[dielectric-dependent range-separated hybrid r²SCAN] adatom of H on free-standing monolayer WSe2 (2H) under 4% biaxial tension: thermodynamically stable charge state with the Fermi level at mid-gap = 1 e, upper end of the range of stable charges = 1 e, minimum stable defect charge q_min = -1 e
[rev-vdW-DF2] N on S's site beside N on S's site in the same plane in free-standing monolayer 2H-MoS2: thermodynamically stable charge state with the Fermi level at mid-gap = 0.00 e
[dielectric-dependent range-separated hybrid r²SCAN] an adatom of Ru on free-standing monolayer 2H-WS2: thermodynamically stable charge state with the Fermi level at mid-gap = 0.00 e, upper end of the range of stable charges = 1 e, minimum stable defect charge q_min = -1 e
[rev-vdW-DF2] substitutional Re–Se vacancy complex, with Re at the Mo site, in freestanding monolayer 2H-MoSe2: thermodynamically stable charge state with the Fermi level at mid-gap = 0.00 e
[HSE06 hybrid DFT] N adatom on a freestanding h-BN monolayer: thermodynamically stable charge state with the Fermi level at mid-gap = -1 e, upper end of the range of stable charges = 1 e, minimum stable defect charge q_min = -1 e
[rev-vdW-DF2] Ag on In's site in free-standing monolayer InSe: thermodynamically stable charge state with the Fermi level at mid-gap = 0.00 e
[r²SCAN+rVV10] substitutional Sb on the Ga site in freestanding GaS monolayer: thermodynamically stable charge state with the Fermi level at mid-gap = 0.00 e